Simulation summary

compound  system  functional  Zn–Cl distance (bond formed in the reaction) [Å]  Mayer bond order (MBO) of the Zn–Cl bond created during the reaction
encounter complex for gas-phase conversion of ReCl$_5$ and Zn(C$_2$H$_5$)$_2$ into Re(C$_2$H$_5$)Cl$_4$ and Zn(C$_2$H$_5$)Cl by ligand exchange  spin triplet  ωB97X-D3(BJ)  2.92  0.09